DFT results

Crystal; Space group; observed; Theory; Result
Rb3NbO4; Pmn21, No. 31; -; r²SCAN; calculated minimum vertical gap between the valence and conduction bands 3.96 eV
Cr2O3; Ia-3, No. 206; Cr2O3 (R-3c): formation enthalpy -268.8 kcal/mol (298 K); r2SCAN+U; ΔHf -2.31 eV atom⁻¹